| Compound | Case | Theory | Remark | Quadrupole coupling C_Q of ⁶⁷Zn [MHz] |
|---|---|---|---|---|
| Ga-Zn-O in the amorphous phase (Ga:Zn at. ratio 1:5) | Zn atom (bonded to 3 O; to 4 O without the defect; 2.53 Å from the defect) at an O vacancy (charge +2; the missing O was bonded to 1 Ga and 3 Zn; nearest metals Zn at 2.3 Å, Zn at 2.4 Å, Zn at 2.5 Å, Ga at 3.1 Å and Zn at 3.4 Å) | HSE06 on r2SCAN geometries | such values missed their lab check; a learned potential made the glass; includes a lasting rearrangement of the glass | 59.9 |